| Formula | Functional | Remark | ΔE_ads at the bottom of the step, from the free atom (negative for exothermic adsorption) [eV] |
|---|---|---|---|
| single Cu adatom at an Ag-substituted A-type step of Cu(111), with every second edge atom replaced by Ag | RPBE | the same calculation in r2SCAN+rVV10 missed its lab check on metal adatoms; the added element's arrangement is assumed | -2.728 |
| single platinum adatom at a close-packed step of Mo(110) | DFT (PBEsol) | the same calculation in r2SCAN+rVV10 missed its lab check on metal adatoms | -7.334 |
| a single Ru adatom at a B step (with a triangular microfacet), with Co in every third site of its edge, of Ru(0001) | r2SCAN+rVV10 | this method missed its lab check on metal adatoms; the program warned about an electronic state; functionals disagree on its spin; the added element's arrangement is assumed | -5.804 |
| a single Ir adatom at an A step (with a square microfacet), with Al in every second site of its edge, of Ir(111) | DFT (PBEsol) | the same calculation in r2SCAN+rVV10 missed its lab check on metal adatoms; the adatom is metastable, as it's lower once it enters or rearranges the surface; the added element's arrangement is assumed | -7.868 |
| a single Rh adatom at an A step (with a square microfacet), with Ru in every second site of its edge, of Rh(111) | RPBE | the same calculation in r2SCAN+rVV10 missed its lab check on metal adatoms; the slab's magnetism may be an artefact; the added element's arrangement is assumed | -4.861 |